Relaxed structures from a DFT study of interstitial O near the interface of HfO2/SiO2 on Si0.75Ge0.25(001) strained to Si

They can include metastable forms and reference structures, such as a clean host or a free molecule. Learned potentials proposed many of the starting structures, and made any amorphous part.

A periodic cell (Ge22H4Hf33O131Si100), relaxed in r2SCAN:
290
Lattice="10.8885 0 0 0 10.8885 0 1.0626 -0.3853 38.1647" pbc="T T T"
O 2.875 2.802 0.154
Si 4.08 3.902 0.208
O 8.349 8.175 0.181
Si 9.513 9.309 0.163
Si 4.115 9.423 0.245
Si 1.622 1.784 0.334
Si 2.034 7.084 0.257
Si 7.242 7.013 0.387
Si 7.542 1.84 0.458
Si 9.194 3.613 0.46
Ge 2.878 0.089 1.533
Si 0.293 8.185 1.476
Si 8.566 0.099 1.62
Si 5.728 2.825 1.597
Si 3.111 5.552 1.631
Ge 5.631 8.228 1.625
Ge 8.355 5.423 1.726
Ge 0.1 2.803 1.779
Si 4.348 1.417 2.907
Si 9.862 6.834 2.926
Si 1.565 9.56 2.949
Ge 7.069 9.662 2.942
Ge 1.605 4.258 2.979
Si 6.964 4.135 3.12
Si 4.378 6.852 3.092
Si 9.805 1.335 3.168
Ge 2.987 2.778 4.345
Ge 8.457 8.205 4.33
Si 5.666 0.091 4.361
Si 8.392 2.763 4.42
Si 0.247 5.556 4.424
Si 2.958 8.247 4.357
Si 0.312 -0.001 4.454
Si 5.702 5.521 4.498
Si 7.026 1.415 5.734
Si 1.619 6.898 5.732
Si 4.337 9.596 5.742
Si 9.797 9.563 5.749
Si 1.642 1.412 5.781
Si 4.317 4.148 5.761
Si 9.786 4.144 5.758
Si 7.097 6.877 5.797
Ge 8.412 0.052 7.12
Si 0.267 2.783 7.138
Ge 5.669 2.764 7.141
Ge 2.964 5.526 7.145
Si 5.716 8.247 7.142
Si 3.024 0.09 7.152
Si 8.467 5.523 7.156
Ge 0.238 8.198 7.161
Si 9.797 1.419 8.494
Si 1.604 4.149 8.52
Ge 7.063 4.169 8.518
Si 4.378 6.869 8.511
Ge 1.633 9.615 8.521
Si 7.062 9.59 8.531
Si 4.351 1.411 8.572
Si 9.782 6.848 8.578
Si 5.748 0.066 9.93
Si 11.098 0.057 9.9
Ge 8.422 2.742 9.943
Si 3.006 2.841 9.884
Si 0.281 5.498 9.927
Si 5.696 5.523 9.93
Ge 3.03 8.222 9.947
Si 8.422 8.252 9.914
Si 1.626 1.436 11.113
Si 9.783 4.159 11.245
Si 7.038 6.914 11.24
Si 4.37 4.162 11.325
Si 1.636 6.851 11.307
Si 4.442 9.588 11.288
Si 9.755 9.603 11.328
Si 7.064 1.38 11.377
Ge 3.021 0.149 12.531
Ge 11.128 2.696 12.555
Ge 8.412 5.56 12.632
Si 5.721 2.78 12.73
Si 3.061 5.584 12.695
Si 11.163 8.236 12.65
Si 8.399 0.021 12.8
Ge 5.753 8.218 12.79
Ge 1.649 4.123 13.852
Si 1.705 9.621 13.867
Si 7.052 4.204 14.029
Si 9.817 6.906 14.028
Si 4.369 1.379 14.074
Si 9.831 1.362 14.054
Si 4.306 6.924 14.226
Ge 7.107 9.571 14.362
Si 2.692 2.537 15.232
Si 8.767 3.111 15.231
Si 11.039 5.305 15.21
Si 0.585 0.184 15.334
Si 3.33 8.821 15.38
Si 5.142 10.486 15.427
Si 5.918 5.717 15.522
Si 8.324 7.845 15.622
O 1.619 1.392 15.664
O 9.927 4.184 15.654
O 7.118 6.776 15.819
H 0.932 5.92 16.3
O 7.962 2.463 16.393
O 3.077 3.321 16.567
O 11.27 10.234 16.707
H 5.388 0.03 16.826
O 2.564 8.703 16.829
O 5.302 5.264 16.925
O 9.015 8.04 17.065
Si 1.33 9.34 17.724
O 6.206 3.024 17.878
O 8.057 0.709 18
O 10.082 5.799 18.006
Si 7.778 2.396 18.111
Si 2.57 3.334 18.131
O 1.038 3.89 18.163
Si 5.367 4.322 18.288
Si 9.88 7.372 18.303
O 11.312 8.137 18.285
O 9.187 3.338 18.354
O 2.662 1.826 18.674
Si 10.41 4.332 18.699
O 3.802 4.173 18.775
O 1.952 10.227 18.902
O 6.168 5.084 19.451
Si 7.794 0.513 19.602
Si 2.06 0.755 19.728
O 9.091 7.576 19.692
O 7.443 2.081 19.8
O 6.635 10.289 19.882
O 0.563 1.281 20.058
O 10.568 4.579 20.273
O 9.165 0.152 20.404
O 2.923 0.624 21.066
Si 6.379 4.854 21.051
Si 10.334 0.942 21.167
Si 9.181 7.81 21.303
O 7.804 4.239 21.466
O 5.19 3.883 21.633
Hf 6.238 9.558 21.628
O 6.282 6.285 21.744
O 10.339 8.774 21.7
O 3.447 5.837 21.815
O 7.744 8.279 21.932
O 9.962 2.295 22.043
Hf 9.692 4.35 21.985
O 1.822 7.873 22.099
O 9.309 6.434 22.192
O 4.465 8.388 22.205
O 10.953 0.164 22.447
O 2.769 3.206 22.404
Si 3.877 4.382 22.415
O 7.456 -0.075 22.493
Si 3.256 7.307 22.464
O 4.979 -0.156 22.873
Hf 3.193 1.058 23.008
Hf 0.723 9.164 23.173
O 11.245 4.773 23.302
Hf 7.452 6.549 23.37
O 2.525 10.011 23.537
Hf 6.524 0.864 23.922
O 1.505 1.782 23.884
O 4.878 2.149 23.952
Hf 10.375 1.488 24.065
O 3.762 4.669 24.058
O 8.805 4.824 24.132
O 6.396 4.952 24.071
O 8.32 2.055 24.194
O 3.355 7.262 24.176
Hf 1.794 3.8 24.335
O 5.908 7.592 24.305
Hf 4.396 9.232 24.3
O 11.454 7.783 24.688
Hf 10.346 6.016 24.845
O 8.686 7.413 24.899
O 10.561 10.595 24.902
O 6.146 10.135 25.11
Hf 7.48 3.631 25.226
Hf 5.016 5.953 25.187
O 3.672 0.398 25.299
O 10.921 3.03 25.418
O 1.299 5.475 25.626
O 6.57 1.643 25.902
Hf 4.498 2.256 25.998
O 2.64 3.008 26.091
Hf 2.087 7.311 26.112
O 5.545 4.039 26.214
O 3.637 8.777 26.178
O 6.654 6.253 26.561
O 3.681 6.047 26.679
O 9.716 5.976 26.747
O 8.522 9.757 26.702
Hf 8.24 7.56 26.867
Hf 10.447 10.41 26.921
Hf 6.747 -0.255 27.008
O 1.194 9.096 26.996
O 1.378 0.763 27.053
O 7.948 3.741 27.149
Hf 2.958 10.475 27.05
O 9.854 1.437 27.236
Hf 0.855 2.704 27.285
O 4.641 0.842 27.605
O 6.412 8.782 27.748
Hf 6.441 4.879 28.104
O 1.831 6.874 28.208
O 9.909 7.925 28.157
O 10.338 3.89 28.39
O 7.237 1.052 28.485
O 2.167 3.78 28.49
Hf 8.818 2.477 28.566
Hf 3.275 5.478 28.628
O 4.825 3.591 28.675
O 7.973 6.125 28.759
Hf 9.895 5.851 28.867
O 5.135 6.348 29.041
O 2.707 9.66 29.006
Hf 11.654 8.5 29.1
O 10.56 10.312 29.053
Hf 5.535 1.815 29.408
O 0.888 1.842 29.565
O 7.227 3.423 29.619
Hf 5.712 8.283 29.56
O 5.32 10.41 29.873
O 3.669 1.446 30.137
Hf 2.33 2.954 30.346
O 10.984 6.945 30.284
O 9.236 1.86 30.486
O 2.833 5.124 30.549
O 7.332 8.192 30.554
Hf 10.851 0.469 30.745
Hf 3.492 10.289 30.676
O 9.484 4.618 30.938
O 0.939 9.338 31.04
O 4.323 8.403 31.071
O 5.825 2.429 31.456
Hf 7.891 3.205 31.563
O 1.893 0.811 31.827
O 1.034 3.662 31.83
Si 10.548 4.469 32.122
Si 7.67 8.399 32.112
O 3.485 3.381 32.233
Hf 11.125 7.841 32.248
O 7.045 4.898 32.268
O 9.131 7.848 32.406
O 9.851 0.043 32.463
O 2.345 7.194 32.459
O 7.41 9.942 32.512
Hf 2.469 5.167 32.594
Si 4.79 2.579 32.695
O 11.194 5.79 32.783
O 7.8 1.699 32.872
O 6.465 7.575 32.94
O 3.212 9.819 32.912
Si 8.385 0.222 33.099
O 4.696 5.92 33.132
Hf 4.028 7.929 33.102
Si 2.717 0.448 33.186
O 4.205 1.139 33.17
O 9.762 3.557 33.261
Si 6.343 5.922 33.255
O 5.412 3.32 34.025
O 11.206 8.687 34.08
O 1.905 0.749 34.529
O 2.391 5.162 34.592
O 8.253 0.034 34.74
O 7.168 5.831 34.681
Si 9.972 3.422 34.893
O 3.401 7.591 35.005
O 11.494 2.875 35.279
O 9.257 7.462 35.435
O 8.795 2.495 35.486
Si 5.1 2.792 35.529
O 9.626 4.896 35.465
Si 10.765 8.119 35.495
Si 1.944 1.954 35.603
O 3.475 2.541 35.564
Si 8.482 6.051 35.602
Si 2.421 6.426 35.579
Si 7.796 1.229 35.709
O 6.185 1.57 35.714
O 11.814 6.971 35.947
O 10.816 9.225 36.748
O 5.448 3.805 36.785
O 1.855 1.278 37.094
O 2.855 5.855 37.071
O 7.875 5.997 37.13
O 8.109 0.759 37.236
H 5.83 9.612 37.209
H 10.803 3.705 37.347
O 4.069 7.93 37.972

A periodic cell (Ge22H4Hf33O131Si100, charge -2), relaxed in r2SCAN:
290
Lattice="10.8885 0 0 0 10.8885 0 1.0626 -0.3853 38.1647" pbc="T T T"
O 2.896 2.758 0.133
Si 4.095 3.866 0.23
O 8.362 8.129 0.174
Si 9.524 9.269 0.198
Si 1.642 1.744 0.343
Si 2.044 7.05 0.279
Si 4.128 9.381 0.282
Si 7.25 6.976 0.413
Si 7.549 1.798 0.483
Si 9.198 3.565 0.493
Ge 2.883 0.048 1.543
Si 0.298 8.135 1.492
Si 8.568 0.05 1.634
Si 5.732 2.776 1.612
Si 3.116 5.507 1.639
Ge 5.641 8.177 1.643
Ge 8.354 5.38 1.738
Ge 0.116 2.747 1.781
Si 4.355 1.366 2.934
Ge 1.615 4.204 2.999
Si 9.868 6.781 2.955
Si 1.578 9.508 2.967
Ge 7.079 9.609 2.97
Si 6.973 4.081 3.141
Si 4.387 6.796 3.112
Si 9.819 1.28 3.18
Ge 8.464 8.149 4.342
Si 5.673 0.033 4.371
Ge 2.992 2.725 4.352
Si 8.402 2.701 4.43
Si 0.259 5.498 4.432
Si 2.968 8.189 4.37
Si 5.706 5.463 4.514
Si 0.318 10.828 4.466
Si 1.652 1.351 5.796
Si 7.037 1.351 5.754
Si 4.32 4.089 5.782
Si 9.798 4.08 5.775
Si 1.628 6.837 5.752
Si 7.106 6.816 5.817
Si 4.349 9.534 5.763
Si 9.806 9.501 5.77
Ge 8.422 -0.016 7.13
Ge 5.675 2.701 7.141
Si 3.031 0.026 7.158
Si 0.275 2.714 7.152
Ge 2.968 5.465 7.157
Si 8.474 5.454 7.163
Ge 0.246 8.128 7.166
Si 5.723 8.179 7.159
Si 9.806 1.346 8.518
Si 1.61 4.082 8.541
Ge 7.07 4.097 8.533
Si 4.387 6.798 8.536
Ge 1.643 9.542 8.532
Si 4.36 1.35 8.579
Si 9.793 6.773 8.591
Si 7.079 9.514 8.555
Si 5.761 0.007 9.923
Si 11.111 -0.027 9.897
Ge 8.429 2.674 9.94
Si 3.018 2.773 9.892
Si 5.705 5.446 9.934
Si 11.161 5.418 9.944
Ge 3.035 8.151 9.948
Si 8.433 8.155 9.932
Si 1.626 1.367 11.115
Si 4.386 4.09 11.345
Si 9.771 4.079 11.283
Si 1.637 6.772 11.314
Si 7.065 6.798 11.279
Si 4.452 9.535 11.279
Si 9.776 9.507 11.337
Si 7.073 1.317 11.389
Ge 3.037 0.085 12.49
Ge 11.128 2.617 12.534
Ge 8.399 5.435 12.695
Si 3.054 5.504 12.693
Si 11.174 8.139 12.67
Ge 5.767 8.159 12.736
Si 8.415 -0.064 12.773
Si 5.737 2.713 12.755
Si 1.733 9.559 13.845
Ge 1.649 4.022 13.86
Si 9.838 1.268 14.047
Si 4.368 1.305 14.061
Si 9.831 6.792 14.069
Si 7.046 4.074 14.179
Si 4.321 6.882 14.171
Ge 7.139 9.479 14.334
Si 2.714 2.459 15.23
Si 11.012 5.147 15.221
Si 0.618 0.117 15.274
Si 8.775 2.906 15.312
Si 3.379 8.769 15.312
Si 5.171 10.4 15.366
Si 5.89 5.734 15.479
Si 8.351 7.775 15.62
O 1.635 1.324 15.694
O 9.916 4.016 15.745
O 7.135 6.72 15.867
H 0.954 5.749 16.28
O 8.222 2.128 16.628
O 3.116 3.247 16.578
O 11.271 10.168 16.659
H 5.394 -0.063 16.776
O 2.651 8.707 16.792
O 5.127 5.448 16.885
O 9.034 7.997 17.085
Si 1.386 9.309 17.643
O 6.557 3.615 17.9
O 10.136 5.746 17.934
Si 7.863 2.677 18.126
Si 2.644 3.302 18.139
O 1.122 3.895 18.237
Si 9.985 7.327 18.249
O 0.538 8.051 18.175
Si 5.37 4.65 18.284
O 9.249 3.384 18.626
O 2.66 1.815 18.723
O 3.898 4.135 18.774
Si 10.536 4.401 18.777
O 1.939 10.21 18.846
O 7.331 1.51 19.061
O 6.006 5.552 19.455
Si 1.992 0.713 19.705
O 9.374 7.454 19.719
O 11.349 1.193 19.992
O 10.672 4.757 20.321
O 6.507 10.218 20.291
Si 7.36 0.705 20.486
O 8.957 0.399 20.637
O 2.813 0.588 21.057
Si 6.254 5.329 21.05
Si 10.295 1.05 21.206
Si 9.431 7.819 21.302
O 7.785 4.952 21.489
O 5.232 4.169 21.571
O 10.371 9.026 21.611
O 6.841 1.582 21.725
O 7.895 8.015 21.726
O 3.256 5.859 21.841
O 5.959 6.697 21.82
Hf 6.139 9.051 21.829
O 10.017 2.476 21.995
Hf 9.756 4.489 22.026
O 4.156 8.432 22.234
O 2.833 3.213 22.334
O 1.576 7.786 22.305
Si 3.862 4.442 22.374
O 9.7 6.599 22.405
O 10.922 0.312 22.5
Si 3.051 7.296 22.564
O 4.929 -0.231 22.85
Hf 3.197 1.052 22.958
O 7.373 10.074 22.997
O 11.309 4.755 23.295
Hf 7.577 6.567 23.313
Hf 11.504 9.277 23.265
O 2.42 10.045 23.544
Hf 6.606 0.854 23.617
O 1.555 1.855 23.884
O 4.814 2.111 23.87
O 3.816 4.695 24.025
O 6.446 5.028 24.035
Hf 10.423 1.577 24.117
O 8.419 2.063 24.136
O 8.855 4.835 24.063
O 5.909 7.678 24.2
O 3.307 7.264 24.257
Hf 4.311 9.299 24.336
Hf 1.872 3.827 24.354
Hf 10.403 6.073 24.794
O 11.406 7.879 24.812
O 10.624 -0.229 24.923
O 8.645 7.406 24.859
Hf 5.046 6.03 25.14
Hf 7.481 3.613 25.169
O 5.937 10.208 25.213
O 3.557 0.413 25.296
O 10.98 3.103 25.449
O 1.333 5.524 25.595
O 6.61 1.691 25.716
Hf 4.543 2.237 25.868
O 2.695 3.045 26.102
O 5.573 4.057 26.161
Hf 2.092 7.352 26.16
O 3.621 8.808 26.246
O 6.635 6.339 26.532
O 8.556 9.781 26.607
O 9.752 6.045 26.704
O 3.721 6.071 26.677
Hf 8.253 7.614 26.845
Hf 6.771 -0.202 26.908
Hf 10.46 10.438 26.94
O 1.389 0.808 27.104
O 7.974 3.792 27.08
O 1.216 9.156 27.055
Hf 2.981 10.535 27.082
O 9.868 1.475 27.212
Hf 0.9 2.748 27.3
O 4.687 0.909 27.554
O 6.506 8.846 27.761
Hf 6.46 4.933 28.038
O 9.931 7.987 28.141
O 1.851 6.902 28.236
O 7.233 1.158 28.395
O 10.354 3.946 28.37
Hf 8.831 2.529 28.529
O 2.191 3.826 28.501
Hf 3.331 5.51 28.627
O 4.848 3.697 28.673
O 8.002 6.172 28.7
Hf 9.927 5.907 28.821
O 5.176 6.415 29.028
Hf 11.668 8.549 29.124
O 2.717 9.711 29.062
O 10.556 10.36 29.063
Hf 5.554 1.894 29.349
Hf 5.762 8.336 29.545
O 0.888 1.902 29.576
O 7.25 3.491 29.58
O 5.369 10.471 29.85
O 3.692 1.501 30.089
O 10.98 6.98 30.281
Hf 2.349 2.993 30.351
O 9.226 1.889 30.451
O 2.872 5.154 30.553
O 7.364 8.2 30.564
Hf 10.859 0.515 30.746
Hf 3.567 10.352 30.686
O 9.5 4.638 30.948
O 4.388 8.463 31.081
O 0.889 9.377 31.063
O 5.834 2.488 31.421
Hf 7.9 3.246 31.532
O 1.926 0.847 31.806
O 1.054 3.696 31.835
Si 10.561 4.492 32.133
Si 7.684 8.428 32.121
O 3.498 3.405 32.241
O 7.062 4.936 32.262
Hf 11.128 7.869 32.265
O 2.363 7.228 32.441
O 9.14 7.88 32.431
O 9.862 0.112 32.468
O 7.428 9.98 32.489
Hf 2.485 5.197 32.592
Si 4.816 2.611 32.682
O 7.795 1.741 32.845
O 11.209 5.817 32.787
O 3.221 9.846 32.908
O 6.484 7.61 32.959
Si 8.387 0.27 33.086
O 4.238 1.151 33.119
O 4.716 5.951 33.126
Hf 4.042 7.957 33.101
Si 2.738 0.479 33.172
O 9.792 3.571 33.272
Si 6.363 5.952 33.26
O 5.432 3.331 34.025
O 11.211 8.703 34.099
O 1.926 0.778 34.51
O 2.42 5.181 34.583
O 8.254 0.061 34.721
O 7.184 5.844 34.684
Si 9.993 3.431 34.907
O 3.415 7.606 35.001
O 11.516 2.884 35.288
O 9.269 7.463 35.442
O 8.812 2.501 35.485
O 3.494 2.55 35.549
Si 5.119 2.804 35.536
O 9.642 4.904 35.472
Si 10.777 8.122 35.516
Si 1.966 1.96 35.612
Si 8.493 6.054 35.622
Si 2.444 6.435 35.587
Si 7.812 1.238 35.721
O 6.201 1.577 35.707
O 11.831 6.967 35.934
O 5.464 3.797 36.801
O 10.832 9.207 36.778
O 1.884 1.258 37.084
O 2.871 5.849 37.067
O 7.88 5.981 37.138
O 8.128 0.748 37.233
H 5.851 9.568 37.247
H 10.784 3.644 37.364
O 4.078 7.896 37.986

A periodic cell (Ge22H4Hf33O131Si100, charge -2), relaxed in r2SCAN:
290
Lattice="10.8885 0 0 0 10.8885 0 1.0626 -0.3853 38.1647" pbc="T T T"
O 2.895 2.721 0.127
Si 4.089 3.834 0.236
O 8.36 8.099 0.164
Si 9.518 9.243 0.195
Si 1.635 1.714 0.341
Si 2.037 7.017 0.276
Si 4.126 9.343 0.274
Si 7.245 6.949 0.409
Si 7.543 1.77 0.477
Si 9.196 3.531 0.487
Ge 2.878 0.011 1.529
Si 0.294 8.104 1.484
Si 8.56 0.019 1.627
Si 5.728 2.742 1.608
Si 3.107 5.473 1.637
Ge 5.636 8.144 1.642
Ge 8.351 5.348 1.724
Ge 0.112 2.714 1.78
Si 4.352 1.325 2.921
Si 9.866 6.744 2.942
Ge 1.613 4.166 2.996
Si 1.577 9.472 2.956
Ge 7.078 9.573 2.965
Si 6.974 4.047 3.128
Si 4.385 6.757 3.107
Si 9.816 1.243 3.173
Ge 2.992 2.681 4.341
Ge 8.463 8.108 4.33
Si 5.668 -0.006 4.361
Si 8.4 2.666 4.416
Si 0.255 5.461 4.42
Si 2.965 8.15 4.36
Si 5.707 5.419 4.503
Si 0.317 10.788 4.455
Si 7.036 1.315 5.735
Si 1.626 6.796 5.74
Si 1.654 1.306 5.784
Si 4.325 4.039 5.769
Si 9.797 4.04 5.759
Si 7.108 6.772 5.804
Si 4.348 9.492 5.751
Si 9.806 9.457 5.758
Ge 8.42 -0.053 7.105
Si 3.03 -0.022 7.149
Ge 5.675 2.649 7.134
Si 0.275 2.671 7.13
Ge 2.973 5.418 7.132
Si 5.722 8.132 7.139
Si 8.477 5.41 7.151
Ge 0.244 8.084 7.156
Si 9.812 1.299 8.492
Si 1.621 4.032 8.511
Ge 7.073 4.05 8.516
Si 4.386 6.75 8.514
Ge 1.645 9.491 8.524
Si 7.078 9.474 8.522
Si 4.366 1.289 8.575
Si 9.796 6.726 8.582
Si 5.754 -0.076 9.92
Si 11.112 -0.07 9.879
Ge 8.431 2.616 9.913
Si 3.019 2.72 9.868
Si 0.3 5.37 9.915
Si 5.705 5.4 9.908
Ge 3.038 8.094 9.937
Si 8.43 8.131 9.899
Si 1.643 1.305 11.098
Si 9.802 4.02 11.224
Si 7.045 6.79 11.232
Si 4.38 4.042 11.314
Si 1.653 6.717 11.313
Si 4.45 9.447 11.301
Si 9.776 9.467 11.317
Si 7.08 1.241 11.352
Ge 3.034 0.009 12.495
Ge 11.142 2.557 12.502
Ge 8.447 5.445 12.555
Si 11.182 8.104 12.644
Si 5.728 2.636 12.681
Si 3.079 5.452 12.701
Si 8.408 -0.126 12.769
Ge 5.74 8.054 12.79
Ge 1.662 3.963 13.829
Si 7.094 4.068 13.938
Si 1.736 9.483 13.873
Si 4.383 1.238 14.04
Si 9.859 1.207 14.017
Si 9.822 6.763 14.012
Si 4.32 6.752 14.295
Ge 7.122 9.412 14.34
Si 8.787 2.96 15.093
Si 11.035 5.142 15.149
Si 2.72 2.387 15.19
Si 0.61 0.051 15.294
Si 3.349 8.692 15.393
Si 5.155 10.336 15.382
Si 5.987 5.505 15.47
O 9.922 4.018 15.633
Si 8.325 7.687 15.595
O 1.641 1.258 15.667
O 7.123 6.616 15.844
H 0.945 5.754 16.229
O 7.987 2.328 16.333
O 3.15 3.151 16.539
O 11.245 10.145 16.701
H 5.392 -0.095 16.779
O 5.546 4.821 16.864
O 2.59 8.676 16.867
O 9.012 7.899 17.049
Si 1.302 9.258 17.721
Si 8.03 2.334 17.946
O 10.136 5.654 17.911
Si 2.674 3.174 18.097
O 1.178 3.828 18.168
O 11.314 8.015 18.245
O 8.11 0.757 18.311
Si 9.893 7.224 18.272
O 6.563 2.898 18.379
O 9.356 3.176 18.395
Si 5.536 4.169 18.362
O 2.632 1.678 18.668
Si 10.556 4.268 18.68
O 3.97 3.908 18.758
O 1.816 10.143 18.965
O 6.137 5.161 19.461
O 9.176 7.273 19.696
Si 7.865 0.131 19.793
Si 1.955 0.687 19.752
O 11.351 1.285 20.043
O 8.132 9.454 20.099
O 6.277 0.191 20.151
O 10.661 4.574 20.237
O 8.844 1.067 20.682
O 2.776 0.62 21.12
Si 6.424 4.866 21.052
Si 8.943 8.13 21.106
Si 10.309 1.278 21.275
O 7.859 4.173 21.311
O 5.203 3.915 21.632
Hf 6.21 9.705 21.584
O 10.22 8.908 21.654
O 3.44 5.904 21.799
O 6.312 6.259 21.782
Hf 9.717 4.644 21.938
O 9.21 6.619 22.142
O 1.78 7.952 22.066
O 7.586 8.307 22.08
O 10.21 2.618 22.225
O 4.44 8.455 22.184
O 2.761 3.278 22.395
Si 3.884 4.446 22.396
Si 3.217 7.382 22.438
O 10.82 0.313 22.472
O 7.462 -0.121 22.639
O 4.952 -0.09 22.893
Hf 3.148 1.107 23.038
Hf 11.523 9.244 23.105
O 11.283 4.991 23.296
Hf 7.465 6.684 23.389
O 2.463 10.073 23.538
O 1.502 1.872 23.936
Hf 6.507 0.91 23.959
O 4.864 2.215 23.97
O 3.761 4.744 24.04
Hf 10.356 1.609 24.131
O 8.814 4.921 24.108
O 6.402 5.027 24.089
O 8.293 2.129 24.183
O 3.309 7.333 24.154
Hf 1.778 3.908 24.308
O 5.855 7.672 24.345
Hf 4.373 9.28 24.28
O 11.431 7.88 24.658
O 10.55 -0.217 24.908
Hf 10.337 6.116 24.86
O 8.678 7.503 24.952
Hf 7.48 3.716 25.209
Hf 5.006 6.015 25.181
O 6.078 10.203 25.163
O 3.618 0.487 25.298
O 10.908 3.186 25.421
O 1.293 5.572 25.646
O 6.564 1.707 25.923
Hf 4.482 2.329 25.995
O 2.632 3.114 26.082
Hf 2.072 7.405 26.084
O 5.536 4.104 26.225
O 3.615 8.857 26.171
O 6.647 6.311 26.574
O 3.67 6.134 26.673
O 8.502 9.833 26.724
O 9.711 6.046 26.775
Hf 8.219 7.629 26.903
Hf 10.429 10.487 26.904
Hf 6.714 -0.198 27.031
O 1.167 9.17 26.995
Hf 2.936 10.551 27.041
O 1.362 0.853 27.053
O 7.942 3.806 27.146
O 9.84 1.525 27.187
Hf 0.856 2.798 27.271
O 4.629 0.895 27.603
O 6.411 8.824 27.764
Hf 6.429 4.93 28.101
O 1.827 6.964 28.207
O 9.88 7.99 28.195
O 10.33 3.95 28.4
O 7.232 1.109 28.501
O 2.159 3.86 28.483
Hf 8.81 2.535 28.55
Hf 3.251 5.566 28.614
O 4.816 3.635 28.681
O 7.954 6.172 28.779
Hf 9.878 5.907 28.88
O 5.118 6.4 29.04
O 2.685 9.733 29.007
O 10.552 10.39 29.048
Hf 11.633 8.564 29.102
Hf 5.53 1.874 29.411
O 0.895 1.911 29.565
O 7.225 3.477 29.618
Hf 5.703 8.323 29.57
O 5.314 10.448 29.865
O 3.668 1.495 30.137
Hf 2.344 3.018 30.332
O 10.986 6.991 30.288
O 9.239 1.917 30.473
O 2.838 5.182 30.541
O 7.321 8.215 30.563
Hf 10.854 0.532 30.738
Hf 3.488 10.335 30.674
O 9.482 4.662 30.954
O 0.92 9.385 31.042
O 4.314 8.446 31.075
O 5.825 2.474 31.457
Hf 7.893 3.248 31.559
O 1.895 0.844 31.821
O 1.041 3.707 31.819
Si 10.552 4.503 32.133
Si 7.666 8.433 32.117
O 3.493 3.428 32.222
O 7.042 4.939 32.264
Hf 11.123 7.884 32.257
O 9.85 0.086 32.449
O 9.129 7.888 32.405
O 2.34 7.238 32.462
O 7.408 9.983 32.49
Hf 2.471 5.209 32.589
Si 4.79 2.62 32.699
O 11.195 5.828 32.788
O 7.801 1.735 32.856
O 3.21 9.854 32.914
O 6.468 7.615 32.957
Si 8.384 0.258 33.086
O 4.697 5.96 33.122
Hf 4.021 7.966 33.117
Si 2.714 0.482 33.182
O 4.201 1.174 33.152
O 9.781 3.574 33.265
Si 6.343 5.957 33.261
O 5.409 3.344 34.037
O 11.191 8.704 34.097
O 1.898 0.768 34.519
O 2.407 5.171 34.576
O 8.256 0.049 34.719
O 7.165 5.846 34.682
Si 9.981 3.426 34.903
O 3.398 7.596 35.008
O 11.503 2.883 35.283
O 9.251 7.458 35.433
O 8.802 2.492 35.477
Si 5.104 2.793 35.542
O 9.625 4.899 35.464
Si 10.76 8.114 35.511
Si 1.949 1.953 35.618
O 3.477 2.542 35.556
Si 8.476 6.049 35.618
Si 2.425 6.42 35.586
Si 7.803 1.227 35.714
O 6.191 1.567 35.691
O 11.811 6.953 35.921
O 5.457 3.778 36.809
O 10.821 9.192 36.776
O 1.866 1.246 37.086
O 2.847 5.824 37.061
O 7.865 5.967 37.132
O 8.116 0.733 37.223
H 5.853 9.526 37.239
H 10.782 3.607 37.357
O 4.082 7.853 37.977
